Simulation summary

Task: estimate the r²SCAN+D3(BJ)-ATM result for Va(Ba)^0 (site 2 of 2) in Ba3Hf2O9Zr [P-3m1] (simulation box of 45 atoms).
Answer: total magnetization of the cell 2 μB and highest spin moment of any atom 0.113 μB

Task: estimate the HSE06+D3 result for an ultrathin sheet of AgP2ScSe6 [P-31c] (1-layer-thick film).
Answer: mean distance to the closest neighbouring atom 2.312 angstrom, geometric thickness (center to center of the outermost atoms) 3.515 angstrom and length of lattice vector a 6.477 angstrom

Q: What does r²SCAN give for CHf6N [P312]?
A: The calculated energy band gap is 0.00 eV.

Task: estimate the HSE result for P(As)^0 in ordered GaP0.75As0.25 [P2221] (32 atoms per supercell, pure elements as reference) (remark: doubtful: it includes the strain energy of another functional's geometry).
Answer: defect formation enthalpy ΔHf -0.10 eV

Task: estimate the r²SCAN result for the (001) face of NiScTi [Pnma] (film 7.3 angstroms in thickness).
Answer: mean distance to the closest neighbouring atom 2.390 angstrom, extent of the slab's atomic coordinates along the surface normal 6.277 angstrom and minimum atomic pair distance r_min 2.270 angstrom

Q: What does r²SCAN give for Ag4AsSb3Se4 [Pm]?
A: The reflectance (589 nm) is 35.38 %, the n at 589 nm is 3.552, the extinction coefficient at 589 nm is 1.125, the n at 193 nm is 1.921 and the extinction coefficient at 193 nm is 1.711.

Q: What does LDA give for an ultrathin sheet of Cu2S3Zr [P21/m] (N = 2 layers) (remark: doubtful: the cells may differ in a second way, such as a distortion that only some of them made, so their differences needn't come from the stated change)?
A: The electron affinity χ is 4.83 eV.

Task: estimate the MS1 result for S(P) in AsCdPSn [P1] (substituted fraction x = 1/10) (remark: doubtful: it includes the strain energy of another functional's geometry).
Answer: substitutional energy -0.03 eV